SevenNet-l3i5+D3(BJ) (machine-learned potential) gives K₂MoOCl₅ (space group I4mm) (-2% uniaxial strain parallel to [100]) a strain-induced change in total energy of 0.722 meV atom⁻¹ and a uniaxial stress σ (positive in tension) of -0.464 GPa.
MEAM (force field) predicts that MnFe₅CoNi (space group Immm) (+3% equibiaxial strain in (001)) has a strain-induced change in total energy of 9.948 meV atom⁻¹ and an average in-plane stress (tensile positive) of 4.648 GPa.
MACE-MPA-0 (machine-learned potential) predicts that Ta3Nb4Co6 (space group R-3m) (+1.5% biaxial strain in the (0001) plane, other dimensions held) has a strain-induced change in total energy of 10.39 meV atom⁻¹ and an average in-plane stress (tensile positive) of 7.420 GPa.
PET-OMat-S (machine-learned potential) gives Ga₂Te₅ (space group I4/m) (+2.25% shear, axes [001] and [100]) a strain-induced change in total energy of 0.872 meV atom⁻¹ and a shear stress component of 0.368 GPa.
GFN1-xTB (tight binding) gives Pb₆SSeTe₄ (space group Cm) (-3% biaxial (100) strain at constant perpendicular cell length) a strain-induced change in total energy of 40.37 meV atom⁻¹ and an average in-plane stress (tensile positive) of -8.696 GPa.
r²SCAN+D3(BJ) predicts that HgO (space group P3221) (+1.5% biaxial strain in the (10-10) plane, other dimensions held) has a strain-induced change in total energy of 1.683 meV atom⁻¹ and an average in-plane stress (tensile positive) of 1.406 GPa.
SevenNet-l3i5 (machine-learned potential) gives Ba₂Zn₂GeSn (space group P6̄m2) (+1.5% uniaxial strain parallel to [0001]) a strain-induced change in total energy of 0.602 meV atom⁻¹ and a uniaxial stress σ (positive in tension) of 0.430 GPa.
PET-OMat-S+D3(BJ) (machine-learned potential) predicts that Rb2CsNbO4 (space group I-42m) (+1.5% shear strain between [001] and [100]) (remark: doubtful: it relaxed to a cell whose proportions differ from the given one's by over 8%) has a strain-induced change in total energy of 0.233 meV atom⁻¹ and a shear stress component of 0.195 GPa.
PET-OMAD-S (machine-learned potential) gives Ca2ZnNSb (space group P21/m) (+1% biaxial strain in the (100) plane) a strain-induced change in total energy of 1.366 meV atom⁻¹ and an average in-plane stress (tensile positive) of 1.011 GPa.
DFT (r2SCAN) gives SiGe₇ (space group P4̄m2) (-1.5% uniaxial strain parallel to [001]) a strain-induced change in total energy of 1.787 meV atom⁻¹ and a uniaxial stress σ (positive in tension) of -1.513 GPa.
EAM (force field) gives FePd₈Cu₂ (space group C2/m) (+1% equibiaxial strain in (001)) a strain-induced change in total energy of 1.998 meV atom⁻¹ and an average in-plane stress (tensile positive) of 2.248 GPa.
CHGNet 0.3.0 (machine-learned potential) gives Pt₅Cu₇ (space group Cm) (+3% biaxial (001) strain at constant perpendicular cell length) a strain-induced change in total energy of 25.53 meV atom⁻¹ and an average in-plane stress (tensile positive) of 9.200 GPa.
SOGGA gives In₅N₂As₂Sb (space group R3m) (+2% uniaxial strain parallel to [0001]) a strain-induced change in total energy of 2.944 meV atom⁻¹ and a uniaxial stress σ (positive in tension) of 2.137 GPa.
DFT (r2SCAN) predicts that Sc8Te3Se9 (space group C2) (+3% biaxial strain in the (010) plane) has a strain-induced change in total energy of 13.11 meV atom⁻¹ and an average in-plane stress (tensile positive) of 2.670 GPa.
PET-MAD-S 1.6 (machine-learned potential) gives SrAg₄ (space group I4/mmm) (-1.6% equibiaxial strain in (100)) a strain-induced change in total energy of 1.474 meV atom⁻¹ and an average in-plane stress (tensile positive) of -0.635 GPa.
GFN1-xTB (tight binding) gives Si-III (under uniaxial strain of +3% in the [110] direction, other dimensions fixed) a strain-induced change in total energy of 6.507 meV atom⁻¹ and a uniaxial stress σ (positive in tension) of 3.259 GPa.
SevenNet-l3i5 (machine-learned potential) predicts that NbCoCu₄ (space group F4̄3m) (+3% equibiaxial strain in (001)) has a strain-induced change in total energy of 16.00 meV atom⁻¹ and an average in-plane stress (tensile positive) of 6.385 GPa.
DFT (r2SCAN) predicts that AuCu3 (space group I4/mmm) (+4.5% uniaxial strain along [001], other dimensions held) (remark: doubtful) has a strain-induced change in total energy of 14.03 meV atom⁻¹.
PET-OMat-S (machine-learned potential) gives Sr₂Ca₄SeTe₅ (space group C2/m) (+2% uniaxial strain parallel to [010]) a strain-induced change in total energy of 2.114 meV atom⁻¹ and a uniaxial stress σ (positive in tension) of 1.001 GPa.
DFT (r2SCAN) predicts that MgAu₂Ga (space group Fm3̄m) (+2.4% equibiaxial strain in (001)) (remark: doubtful: the k-mesh, or the interpolation on it, may be too coarse) has a strain-induced change in total energy of -2.126 meV atom⁻¹ and an average in-plane stress (tensile positive) of -0.209 GPa.
CHGNet 0.3.0 (machine-learned potential) gives MnTeS₂ (space group R3̄m) (-2% equibiaxial strain in (0001)) a strain-induced change in total energy of 2.718 meV atom⁻¹ and an average in-plane stress (tensile positive) of -1.136 GPa.
DFT (PBEsol) predicts that BiInO₃ (space group Pna2₁) (under uniaxial strain of +1.6% in the [010] direction, other dimensions fixed) has a strain-induced change in total energy of 1.636 meV atom⁻¹ and a uniaxial stress σ (positive in tension) of 2.745 GPa.
PET-OMat-S (machine-learned potential) gives an atomically thin sheet of WMoS₃Se (uniaxial strain of +2% in the sheet plane, transverse to the shortest primitive vector, no Poisson relaxation) a strain-induced change in total energy of 4.403 meV atom⁻¹ and a σ_2D (uniaxial, tensile positive) of 2.317 N/m.
SevenNet-0 (machine-learned potential) gives FeCuGa₂ (space group P4/mmm) (under uniaxial strain of +2.4% in the [001] direction, other dimensions fixed) a strain-induced change in total energy of 2.894 meV atom⁻¹ and a uniaxial stress σ (positive in tension) of 2.877 GPa.
PET-OMAD-S (machine-learned potential) predicts that scheelite-type SrWO₄ (-1.2% equibiaxial strain in (110)) has a strain-induced change in total energy of 1.445 meV atom⁻¹ and an average in-plane stress (tensile positive) of -1.292 GPa.
MACE-MPA-0 (machine-learned potential) gives In₇P₃As₃Sb (space group Imm2) (+1.12% shear, axes [100] and [001]) a strain-induced change in total energy of 0.355 meV atom⁻¹ and a shear stress component of 0.349 GPa.
PET-OMat-S (machine-learned potential) predicts that Ba₃RhC₃N₃ (space group P6₃/m) (-1.6% uniaxial strain parallel to [112̄0]) has a strain-induced change in total energy of 1.035 meV atom⁻¹ and a uniaxial stress σ (positive in tension) of -0.960 GPa.
DFT (r2SCAN) predicts that Sr₄Sn₃O₁₀ (space group I4/mmm) (+2.4% biaxial (100) strain at constant perpendicular cell length) (remark: doubtful: two programs disagree under PBEsol) has a strain-induced change in total energy of 16.11 meV atom⁻¹.
MACE-MPA-0 (machine-learned potential) gives In6Al3GaP10 (space group Pm) (-4.5% biaxial strain in the (100) plane) a strain-induced change in total energy of 47.89 meV atom⁻¹ and an average in-plane stress (tensile positive) of -7.177 GPa.
DFT (PBEsol) gives SiGe (space group P-6m2) (-0.75% biaxial strain in the (10-10) plane) a strain-induced change in total energy of 1.448 meV atom⁻¹ and an average in-plane stress (tensile positive) of -1.424 GPa.
DFT (PBEsol) predicts that Pb3STeSe (space group C2/m) (+2.4% biaxial strain in the (100) plane, other dimensions held) has a strain-induced change in total energy of 11.11 meV atom⁻¹ and an average in-plane stress (tensile positive) of 2.412 GPa.
HSE06+D3 predicts that LaFCl2 (space group P63/mmc) (-1.6% biaxial strain in the (0001) plane) has a strain-induced change in total energy of 6.732 meV atom⁻¹ and an average in-plane stress (tensile positive) of -2.680 GPa.